ordered In0.5Ga0.5Te in I222, #23, biaxially strained by -0.8% in the (001) plane
functional: PBE
distance from Te to its farthest first-shell neighbor: 2.847 Å
out-of-plane strain normal to (001): 0.733 %